Computed values

aqueous cleavage of the Si-O bond of Si(CH3)3-OSi(OH)3 (a cluster model of a silylated oxide or low-k film) by HO2⁻ (keeping its O-O bond), 3 further explicit waters, etchant at 1 mol/L, associative path / r2SCAN-D4/SMD//B3LYP-D4 (remark: this method missed its lab check; the change with temperature is unreliable) / log10 of the reaction rate per bond in 1/s from the Eyring equation at 80 °C with 1 M etchant: 0.6
aqueous cleavage of the Si-O bond of C6H18O3Si3 (SMILES C[Si]1(C)O[Si](C)(C)[O:2][Si:1](C)(C)O1, between its mapped atoms) by water, 3 further explicit waters, in pure water, direct path with no adduct / r2SCAN-D4/SMD//B3LYP-D4 (remark: this method missed its lab check; the change with temperature is unreliable) / log10 of the Eyring rate constant per bond (s⁻¹) in pure water at 80 °C: -7.9 / log10 of the Eyring rate constant per bond (s⁻¹) in pure water at 160 °C: -5.9
breaking of the germanium-germanium bond in GeH₂(GeH₃)-GeH₃ (a molecular model of germanium) by liquid water, 3 further explicit waters, in pure water, direct path with no adduct / LC-ωPBE-D3(BJ)/SMD//B3LYP-D4 (remark: this method missed its lab check; the change with temperature is unreliable; rough, as its top isn't a saddle; ωB97M-V's barriers for Ge and SiGe are far above those from measured etch rates) / log10 of the Eyring rate constant per bond (s⁻¹) in pure water at 80 °C: -15.7 / log10 of the Eyring rate constant per bond (s⁻¹) in pure water at 160 °C: -11.7
the aqueous cleavage of the Si-C bond of Si(CH3)3-CH3 (a cluster model of a low-k organosilicate) by F⁻, 3 further explicit waters, etchant at 1 mol/L, direct path with no adduct / ωB97M-V/C-PCM//B3LYP-D4 (remark: this method missed its lab check; the change with temperature is unreliable; B3LYP-D4 and ωB97M-V disagree, so the saddle may be misplaced) / log10 of the reaction rate per bond in 1/s from the Eyring equation at 80 °C with 1 M etchant: -17.4
NH₃-promoted aqueous hydrolysis of the Si–H bond in a SiH(SiH₃)₂-H cluster representing silicon, 3 further explicit waters, etchant at 1 mol/L, associative path / DLPNO-CCSD(T)/CBS//B3LYP-D4 plus ωB97M-V/SMD solvation (remark: this method missed its lab check; the change with temperature is unreliable) / log10 of the reaction rate per bond in 1/s from the Eyring equation at 80 °C with 1 M etchant: -4.3
H₂PO₄⁻-mediated Si–N bond breaking in the Si(OH)₃-NHSiH₃ cluster model of silicon nitride in water, 3 further explicit waters, etchant at 1 mol/L, associative path / ωB97M-V/C-PCM//B3LYP-D4 (remark: this method missed its lab check; the change with temperature is unreliable; ωB97M-V's Si-N barriers are far below those from measured etch rates) / log10 of the reaction rate per bond in 1/s from the Eyring equation at 80 °C with 1 M etchant: 2.4 / log10 of the reaction rate per bond in 1/s from the Eyring equation at 160 °C with 1 M etchant: 2.4
Si(CH₃)₃–OH + H₃PO₄ (aqueous Si–O cleavage, low-k organosilicate cluster model), 3 further explicit waters, etchant at 1 mol/L, direct path with no adduct / PBE0-D3(BJ)/SMD//B3LYP-D4 (remark: this method missed its lab check; the change with temperature is unreliable; a structure keeps a stray imaginary mode) / log10 of the reaction rate per bond in 1/s from the Eyring equation at 80 °C with 1 M etchant: -2.2 / log10 of the reaction rate per bond in 1/s from the Eyring equation at 160 °C with 1 M etchant: -0.9
aqueous-phase reaction of water with SiH₃–OSiH₃ (hydrogen silsesquioxane cluster model) that breaks the Si–O bond, 3 further explicit waters, in pure water, associative path / PBE0-D3(BJ)/SMD//B3LYP-D4 (remark: this method missed its lab check; the change with temperature is unreliable) / log10 of the Eyring rate constant per bond (s⁻¹) in pure water at 80 °C: -0.2 / log10 of the Eyring rate constant per bond (s⁻¹) in pure water at 160 °C: 0.7